Calculated properties

Crystal, Symmetry, Case, Theory, Remark, Result
zinc-blende ZnSe, F-43m, "Li dopant on a Zn site, charge -1, atom: Zn with 4 Se at 2.41 to 2.47 Å, 4.0 Å from the defect", r2SCAN ΔSCF, "such values missed their lab check, which had only other elements", "ΔEB(Zn 2p) relative to the perfect crystal -0.38 eV; initial-state component of the zinc 2p XPS chemical shift, referenced to the defect-free host -0.39 eV; final-state relaxation contribution to the Zn 2p BE shift from the perfect-lattice value 0.01 eV"
"GaN(0001) (0.75 ML NH2 + 0.25 ML NH3, occupying all Ga top sites)", -, "etch step *Ga + *NH2 + HF(g) + H2O(g) → *Ga-F + H2O(g) + NH3(g) (HF turning NH2 into NH3, with H2O as the proton's relay), cell area 1.05 nm²", RPBE//r2SCAN+rVV10, not checked against measurements; includes a rearrangement after desorption; the polar slab has an unscreened field, co-desorption energy of the two gaseous products -2.63 eV
pristine AlN(10-10), -, "surface Al atom (bonded to 3 N, and to N of the adsorbate; level with the adsorbate-free surface's top heavy atom; Al-N 1.85 to 1.97 Å, Al-adsorbate N 1.95 Å) beside reacted Ta(NMe2)5 (split into C8H24N4Ta (on Al and N) and C2H6N (on Al)), coverage 0.59 × 10¹⁴ cm⁻²", r2SCAN on r2SCAN+rVV10 geometries, other products may be lower, "ground-state Bader charge of Al 2.40 e; final-state partial charge on Al from Bader analysis, including the charge of the core hole 2.65 e"
C in place of Si at the Σ = 5 (210) symmetric tilt grain boundary (tilt axis [001]) in fluorite NiSi2, -, "Si substitutional site, 1.1 Å off the boundary plane, 1 solute/1.30 nm²", DFT-r2SCAN, not checked against measurements; the solute relaxes over 1 Å off that site, "segregation energy from its most stable form, off the lattice sites beside an empty Si site, in bulk NiSi2 (negative if bound) -1.42 eV"
amorphous gallium-zinc oxide (1:1 Ga:Zn), -, "Zn atom (bonded to 4 O; 2.90 Å from the defect) (the lower in coupling of 2 such) at interstitial H (charge -1; as H on metal; nearest metals Zn at 1.6 Å, Zn at 1.8 Å, Ga at 2.8 Å, Zn at 2.9 Å and Zn at 2.9 Å)", LAK on r2SCAN geometries, such values missed their lab check; a learned potential made the glass; usually not the lowest form at this charge, ⁶⁷Zn quadrupolar coupling constant C_Q -18.0 MHz
lone Au ad-atom on Ir(110), -, -, transition-state theory on RPBE with PBEsol's prefactor, the same calculation in r2SCAN+rVV10 missed its lab check on barriers, "k_hop,2 per path, second-easiest direction (T = 25 °C) 38 s⁻¹; k_hop,2 per path, second-easiest direction (T = 100 °C) 5600 s⁻¹; k_hop,2 per path, second-easiest direction (T = 250 °C) 1.7e+06 s⁻¹; k_hop,2 per path, second-easiest direction (T = 400 °C) 3.9e+07 s⁻¹"
pristine TiN(100), -, "surface Ti atom (bonded to H and 5 N; 0.1 Å above the adsorbate-free surface's top heavy atom) beside reacted HI (split into I (on Ti) and H (on Ti)), coverage 0.86 × 10¹⁴ cm⁻²", PBEsol ΔSCF on r2SCAN+rVV10 geometries, "its lab check passed, but had no case like this; its calibration, in a metal, may not carry over; other products may be lower", "Ti 2p3/2 binding energy (referenced to the Fermi level, calibrated to one measured line) 454.88 eV"
CaF2 (calcium fluoride), Fm-3m, "B_{i} migration, path: the lowest for long-range travel, charge -1", DFT-PBEsol, a rival form or path lies close; not checked against measurements, ΔVm (> 0 if the migration barrier rises under compression) -0.4 Å^3